Computed values

gaseous FeF2(CO)3, name: tricarbonyldifluoroiron
functional: ωB97M-V//ωB97X-D3(BJ)
Fe 3d share of the orbital emptied by vertical ionization: 90 %
C 2p share of the orbital emptied by vertical ionization: 5 %
root-mean-square radius of the orbital emptied by vertical ionization: 1.1 Å

gaseous FeCl2(CO)3, name: tricarbonyldichloroiron
functional: ωB97M-V//ωB97X-D3(BJ)
remark: a ground state's spin is unsure
Fe 3d share of the orbital emptied by vertical ionization: 91 %
root-mean-square radius of the orbital emptied by vertical ionization: 1.1 Å

gaseous FeBr(CO)3, name: bromotricarbonyliron
functional: ωB97M-V//ωB97X-D3(BJ)
remark: a ground state's spin is unsure
Fe 3d share of the orbital emptied by vertical ionization: 76 %
C 2p share of the orbital emptied by vertical ionization: 8 %
O 2p share of the orbital emptied by vertical ionization: 8 %
Br 4p share of the orbital emptied by vertical ionization: 7 %
root-mean-square radius of the orbital emptied by vertical ionization: 1.4 Å

gaseous FeBr(CO), name: bromo(carbonyl)iron
functional: ωB97M-V//ωB97X-D3(BJ)
Fe 3d share of the orbital emptied by vertical ionization: 62 %
Br 4p share of the orbital emptied by vertical ionization: 22 %
C 2p share of the orbital emptied by vertical ionization: 8 %
O 2p share of the orbital emptied by vertical ionization: 6 %
root-mean-square radius of the orbital emptied by vertical ionization: 1.7 Å